Formula	System	Method	Remark	Ionization energy from the bulk VBM averaged over both surfaces [eV]
vacuum-separated HfO2 (100) slab containing 6 cation planes and constructed from the antipolar orthorhombic structure (space group Pbca)	indexed with a = 10.0 Å, b = 5.2 Å, c = 5.0 Å, coverage of 3 H2O per 26 Å² on each surface	HSE06 on r²SCAN+rVV10 geometries	this method missed its lab check; some molecules are loosely bound and turn easily; sensitive to the arrangement of H; the k-mesh can miss a band edge	8.71
vacuum-separated ZrO2 (100) slab containing 6 cation planes and constructed from the antipolar orthorhombic structure (space group Pbca)	planes indexed using lattice constants 10.1, 5.3, 5.1 Å, surface oxygen replaced by NH, 2 on each face of the 27 Å² cell	HSE06 on r²SCAN+rVV10 geometries	this method missed its lab check; sensitive to the arrangement of H; the k-mesh can miss a band edge	6.99